Simulation summary

Q: What does SevenNet-0 (machine-learned potential) give for lanthanum scandium niobium silicide (LaScNb2Si2) (Ima2) (remark: doubtful: it relaxed to a cell whose proportions differ from the given one's by over 8%; without LO-TO splitting)?
A: The ω_max(Γ) is 313 cm^-1.